First-principles data

hexagonal lanthanum oxide (P-3m1), Ti_La center, charge 0, spin 1/2, about Cs symmetry, nucleus: La with 7 O at 2.34 to 2.77 Å, 3.44 Å from the atom with the most spin; PBEsol on HSE06 geometries (remark: hardly checked against measurements for such a metal; the isotropic part lacks core polarization); isotropic HFCC for lanthanum-139 37.2 MHz; anisotropic HF constant b of ¹³⁹La (defined by A∥ = a + 2b) -0.45 MHz